We ran r2SCAN meta-GGA on Ni5 Pd1 Sb1 Te2 (I4mm, tetragonal) and found that its volume is 16.2 Å³/atom.